Simulation summary

rhombohedral SrGa intermetallic (R3̄m, no. 166) / r2SCAN+rVV10 / density 3.86 g/cm³ / cohesive energy 2.96 eV/atom